optB88-vdW//rev-vdW-DF2 gives the reaction Ru(cymene)(chd)* → Ru(cyclo[C(C(CH3)2)CHCHC(CH3)CHCH])(chd)* + H* on Ru(0001) (chd: 1,3-cyclohexadiene, cymene: p-cymene) (remark: the same calculation in rev-vdW-DF2 missed its lab check) an activation barrier from the adsorbed reactant of 0.34 eV and an energy of the transition state relative to the gas-phase reactant of -1.42 eV.